Simulation summary

compound, space group, system, method, remark, result
Se3 Te1, #123, -, MACE-MPA-0 (machine-learned potential), -, atomic volume 25.6 Å³ per atom
As2 In8 P3 Sb3, #156, -, DFT-PBE, -, volumetric mass density 5.137 g/cc; average nearest-neighbor distance 2.674 Å; lattice parameter a 4.423 Å; cell length c 29.13 Å; avg. NN distance at the In site (4 neighbors) 2.719 Å
Ga1 In1 O6 Y2, #187, at 6 GPa, mBJ, -, calculated electronic band gap 4.44 eV
Hf1 Nb1 O4, #115, -, DFT-PBEsol, -, atomic volume 10.5 Å³ per atom
Hf1 O8 Ti2 Zr1, #6, "+3% uniaxial strain along [010], other dimensions held", DFT-PBEsol, -, strain-induced change in total energy 6.414 meV per atom; axial stress under uniaxial loading (tensile positive) 6.763 GPa
Cl1 Cr1 O1, -, "2D sheet, +0.8% biaxial strain in its plane", DFT-PBEsol, -, largest atomic spin magnetic moment 2.407 μB; strain-induced change in total energy 1.442 meV per atom; mean in-plane 2D stress (positive = tensile) 1.442 N/m
HfRuN2, P3m1, -, r2SCAN+rVV10, doubtful: it includes the strain energy of another functional's geometry, ΔHf -0.58 eV per atom
CrZrHfN3, I4mm, -, SCAN, -, mean density of states in a window of roughly ±0.2 eV centred on EF 0.285 states/eV per atom; degree of spin polarisation around EF 6.64 %; largest atomic spin magnetic moment 2.957 μB
Li7 Nb1 O6, #146, +1% biaxial strain in the (0001) plane, DFT-PBEsol, doubtful, me* 2.54 m₀
Al3 Ga1 N4, #215, "+2% biaxial strain in the (001) plane, other dimensions held", DFT-r2SCAN, -, strain-induced change in total energy 11.40 meV per atom; mean biaxial stress (tension positive) 8.511 GPa
Co1 Fe2 Ni5 Pt4, #25, -, MACE-MPA-0 (machine-learned potential), -, compression modulus 215 GPa
WMoCo6, P-6m2, -1% biaxial strain in the (0001) plane, EAM (force field), -, strain-induced change in total energy 2.837 meV per atom; mean biaxial stress (tension positive) -3.848 GPa